DFT results

ordered Ga0.5Al1.5O3 (11-20) surface (R-3), 9.8 Å film | PBEsol | surface energy: 1.6 J/m2
Sr2MgB2S6 (C2/m), (100) surface, 4.8 Å film | PBEsol | surface energy: 0.5 J/m2
intermetallic NiAl2 (001) surface (Immm), 8.0 Å film | MEAM (force field) | surface energy: 1.1 J/m2
VCrPt4 (C2/m), (100) surface, 4.2 Å film | MACE-MPA-0 (machine-learned potential) (remark: not the ground state) | surface energy: 1.9 J/m2
iridium dioxide (100) surface (P4_2/mnm), 4.5 Å film | PBE | surface energy: 1.9 J/m2
NiHfGeSi (100) surface (Pmn2_1), 3.9 Å film | PBEsol | surface energy: 1.5 J/m2
GdVO4 (I41/amd), (110) surface, 7.7 Å film | LAK (remark: doubtful: it includes the strain energy of another functional's geometry) | surface energy: 1.0 J/m2
AlZr2N MAX phase (10-10) surface, 8.4 Å film | AM05 (remark: doubtful: it includes the strain energy of another functional's geometry) | surface energy: 2.4 J/m2